Simulation summary

Task: estimate the phonons alone in r2SCAN, at 300 K result for MgCuSn (F-43m).
Answer: electron MFP at 300 K from r²SCAN 19.1 nm

Q: What does phonons alone in r2SCAN, at 300 K give for Ba₁₂PdAu₆ (R3̄)?
A: The electron MFP at 300 K from r²SCAN is 3.0 nm.

Q: What does phonons alone in r2SCAN, at 300 K give for NbBeB (P6₃/mmc)?
A: The electron MFP at 300 K from r²SCAN is 31.3 nm.

Task: estimate the phonons alone in r2SCAN, at 300 K result for Hf₆CN (P3̄1c).
Answer: electron MFP at 300 K from r²SCAN 2.0 nm

Q: What does phonons alone in r2SCAN, at 300 K give for GaHf₄Ge₃Te₄ (P4̄2m)?
A: The electron MFP at 300 K from r²SCAN is 14.8 nm.

Task: estimate the phonons alone in r2SCAN, at 300 K result for Na₃LaTa₄O₁₂ (Im3̄).
Answer: electron MFP at 300 K from r²SCAN 10.2 nm

Task: estimate the phonons alone in r2SCAN, at 300 K result for Pd₃Au₂Cd (P4/nmm).
Answer: electron MFP at 300 K from r²SCAN 39.3 nm

Q: What does phonons alone in r2SCAN, at 300 K give for CoNi₄Zn₂Si₈ (I4̄m2)?
A: The electron MFP at 300 K from r²SCAN is 11.0 nm.

Task: estimate the phonons alone in r2SCAN, at 300 K result for Rh₆Sn₅Bi (P6̄).
Answer: electron MFP at 300 K from r²SCAN 14.5 nm

Q: What does phonons alone in r2SCAN, at 300 K give for ErNi6Si4 (P-6m2)?
A: The electron MFP at 300 K from r²SCAN is 8.0 nm.

Q: What does phonons alone in r2SCAN, at 300 K give for ZrNbBeB3 (P3m1)?
A: The electron MFP at 300 K from r²SCAN is 31.2 nm.

Task: estimate the phonons alone in r2SCAN, at 300 K result for Sc₂BC₂ (I4/mmm).
Answer: electron MFP at 300 K from r²SCAN 8.0 nm